First-principles data

At the BEEF-vdW level, Mg2GaN (R-3m) shows an electronic DOS in a window of about ±0.2 eV centered on the Fermi energy of 0.276 states/eV per atom, an average electron speed at the Fermi level of 5.651 10⁵ m/s, a G_H of 32.03 GPa, an aggregate Young's modulus Y (VRH) of 81.26 GPa, an elastic stiffness c11 of 156.3 GPa and an elastic stiffness c12 of 40.37 GPa.
At the DFT (r2SCAN) level, Ag4In3SbSn2 (P3m1) shows an electronic DOS in a window of about ±0.2 eV centered on the Fermi energy of 0.374 states/eV per atom.
At the DFT-PBEsol level, Al3Fe2 (P-3m1) (constrained to the Fe2Ga3 lattice) shows an electronic DOS in a window of about ±0.2 eV centered on the Fermi energy of 0.875 states/eV per atom, a degree of spin polarisation around E_F of -53.49 %, a largest on-site spin moment of 1.690 Bohr magnetons, a magnetocrystalline anisotropy K per atom (K > 0 for an easy axis) of 0.093 meV per atom, a MAE per unit volume (positive for easy-axis anisotropy) of 1.058 MJ/m³ and an orbital moment of the most magnetic element of 0.073 Bohr magnetons.
At the r2SCAN+SOC level, Al4Au2La2PdPt (Amm2) (remark: doubtful) shows an electronic DOS in a window of about ±0.2 eV centered on the Fermi energy of 0.544 states/eV per atom.
According to DFT-PBEsol, Mo5NbTi4 (P4/mmm) has an electronic DOS in a window of about ±0.2 eV centered on the Fermi energy of 1.445 states/eV per atom.
According to hybrid DFT (HSE06), Al3InSb4 (Fmmm) has an electronic DOS in a window of about ±0.2 eV centered on the Fermi energy of 0.420 states/eV per atom.
At the DFT-PBEsol level, AgSn4 (Ccce) (remark: doubtful) shows an electronic DOS in a window of about ±0.2 eV centered on the Fermi energy of 0.472 states/eV per atom.
At the DFT (r2SCAN) level, Cu2NiSn4 (C2/m) shows an electronic DOS in a window of about ±0.2 eV centered on the Fermi energy of 0.322 states/eV per atom, a G_H of 41.80 GPa, an aggregate Young's modulus Y (VRH) of 108.6 GPa, a ν (Hill average) of 0.299, an isotropic aggregate V_P of 4.195 km/s and a S-wave velocity of the polycrystalline material of 2.247 km/s.